Simulation summary

| formula | space group | case | functional | remark | dE_f/dε_∥ ((001) biaxial strain, tension positive, charge state -1, E_F = E_VBM) [meV/%] | first derivative of the defect formation energy with respect to tensile strain, [100] uniaxial stress, q = -1, Fermi level pinned at the top of the valence band [meV/%] |
|---|---|---|---|---|---|---|
| monoclinic HfO2 | P21/c | S on O's site next to S on O's site, in its lowest form at each charge | r2SCAN meta-GGA | the supercell may bias an open shell's anisotropy; not checked against measurements | -531 | -110 |